First-principles data

zinc blende gallium(III) antimonide, Ga vacancy paired with H in an interstitial position (V_Ga–H_i), ground-state configuration in each charge state
functional: DD-r²SCAN
remark: not checked against measurements
ΔV_rel (q = -2, E_F = E_V): -11.4 Å3
trace of the relaxation volume tensor for q = -2, E_F at the CBM: -57.8 Å3
formation energy shift per percent of tensile biaxial (001) strain, q = -2, at E_F = E_V: 45 meV/%
strain derivative of the defect formation energy for uniaxial stress along [110] (tensile strain positive), charge state -2, E_F at the VBM, minimum over defect orientations: 17 meV/%
upper limit over orientations of the formation energy vs. tensile strain slope, uniaxial stress along [110], charge -2, Fermi energy at the valence band edge: 27 meV/%

TaN [P-6m2], P trapped at a vacancy of Ta, P next to 2 N
functional: r2SCAN
remark: rough, from a coarse k-mesh
trace of the relaxation volume tensor: 0.4 Å3

gold dialuminide [Fm-3m], Cl in an interstitial position (Cl_i), forcing a single Au atom off its regular site
functional: r2SCAN
relaxation volume in a 192-site supercell: 27.3 Å3
shortest defect–Al distance: 2.56 angstrom
Bader charge of the Cl defect atom: -1.07 e

alpha-aluminum(III) oxide [R-3c], Ca-for-Al substitution paired with a Si-for-Al substitution (Ca_Al–Si_Al), ground-state configuration in each charge state
functional: r2SCAN
remark: not checked against measurements
ΔV_rel (q = -2, E_F = E_V): 21.9 Å3
trace of the relaxation volume tensor for q = -2, E_F at the CBM: 6.0 Å3
formation energy shift per percent of tensile biaxial (001) strain, q = -2, at E_F = E_V: -848 meV/%
strain derivative of the defect formation energy for uniaxial stress along [100] (tensile strain positive), charge state -2, E_F at the VBM, minimum over defect orientations: -327 meV/%
upper limit over orientations of the formation energy vs. tensile strain slope, uniaxial stress along [100], charge -2, Fermi energy at the valence band edge: -281 meV/%

zinc blende indium monophosphide [F-43m], Sn in an interstitial position (Sn_i), minimum-energy geometry along the jump path
functional: PBEsol
remark: a rival form or path lies close; the same calculation in r2SCAN missed its lab check
relaxation volume ΔV_rel of the 0 charge state: 33.4 Å3

monoclinic gallium sesquioxide, Fe-for-Ga substitution paired with H in an interstitial position (Fe_Ga–H_i), ground-state configuration in each charge state
functional: DD-r²SCAN
remark: not checked against measurements
ΔV_rel (q = +1, E_F = E_V): 4.5 Å3
trace of the relaxation volume tensor for q = +1, E_F at the CBM: 11.7 Å3

C-type scandium sesquioxide, Mg-for-Sc substitution paired with an O vacancy (Mg_Sc–V_O), ground-state configuration in each charge state
functional: DD-r²SCAN
remark: not checked against measurements
ΔV_rel (q = +1, E_F = E_V): -0.4 Å3
trace of the relaxation volume tensor for q = +1, E_F at the CBM: 0.9 Å3
min. slope of formation energy vs. (001) biaxial tensile strain across orientational variants of the defect, q = +1, E_F = VBM: -2 meV/%
largest (most positive) strain derivative of the formation energy among defect orientations, (001) biaxial tension, charge state +1, Fermi level at the valence band maximum: 12 meV/%
strain derivative of the defect formation energy for uniaxial stress along [110] (tensile strain positive), charge state +1, E_F at the VBM, minimum over defect orientations: -27 meV/%
upper limit over orientations of the formation energy vs. tensile strain slope, uniaxial stress along [110], charge +1, Fermi energy at the valence band edge: 33 meV/%

wurtzite aluminium nitride, Be-for-Al substitution paired with a Zr-for-Al substitution (Be_Al–Zr_Al), ground-state configuration in each charge state
functional: r2SCAN
remark: not checked against measurements
ΔV_rel (q = +1, E_F = E_V): 6.8 Å3
trace of the relaxation volume tensor for q = +1, E_F at the CBM: 13.5 Å3
formation energy shift per percent of tensile biaxial (001) strain, q = +1, at E_F = E_V: -53 meV/%
strain derivative of the defect formation energy for uniaxial stress along [100] (tensile strain positive), charge state +1, E_F at the VBM, minimum over defect orientations: -21 meV/%
upper limit over orientations of the formation energy vs. tensile strain slope, uniaxial stress along [100], charge +1, Fermi energy at the valence band edge: -17 meV/%

alpha-quartz silicon(IV) oxide, Al-for-Si substitution paired with a Mg-for-Si substitution (Al_Si–Mg_Si), ground-state configuration in each charge state
functional: HSE06
remark: depends on the cell's size; not checked against measurements
ΔV_rel (q = -1, E_F = E_V): 36.0 Å3
trace of the relaxation volume tensor for q = -1, E_F at the CBM: 19.2 Å3
formation energy shift per percent of tensile biaxial (001) strain, q = -1, at E_F = E_V: -196 meV/%
strain derivative of the defect formation energy for uniaxial stress along [100] (tensile strain positive), charge state -1, E_F at the VBM, minimum over defect orientations: -129 meV/%
upper limit over orientations of the formation energy vs. tensile strain slope, uniaxial stress along [100], charge -1, Fermi energy at the valence band edge: -34 meV/%

β-trisilicon tetranitride [P63/m], Hf-for-Si substitution paired with a Mg-for-Si substitution (Hf_Si–Mg_Si), ground-state configuration in each charge state
functional: DD-r²SCAN
remark: not checked against measurements
ΔV_rel (q = -2, E_F = E_V): 20.7 Å3
trace of the relaxation volume tensor for q = -2, E_F at the CBM: 16.2 Å3
formation energy shift per percent of tensile biaxial (001) strain, q = -2, at E_F = E_V: -392 meV/%
strain derivative of the defect formation energy for uniaxial stress along [100] (tensile strain positive), charge state -2, E_F at the VBM, minimum over defect orientations: -224 meV/%
upper limit over orientations of the formation energy vs. tensile strain slope, uniaxial stress along [100], charge -2, Fermi energy at the valence band edge: -28 meV/%

wurtzite GaN [P63mc], Be on Ga's site next to O on N's site, in its lowest form at each charge
functional: r2SCAN
remark: not checked against measurements
relaxation volume ΔV_rel of the 0 charge state: -6.1 Å3
rate of change of formation energy with (001) in-plane biaxial tensile strain at charge 0: 169 meV/%
∂E_form/∂ε for [100] uniaxial loading with free lateral relaxation, tensile strain positive, charge 0: 57 meV/%

m-zirconium(IV) oxide, Al-for-Zr substitution paired with a C-for-O substitution (Al_Zr–C_O), ground-state configuration in each charge state
functional: DD-r²SCAN
remark: not checked against measurements
ΔV_rel (q = +2, E_F = E_V): 0.1 Å3
trace of the relaxation volume tensor for q = +2, E_F at the CBM: 0.7 Å3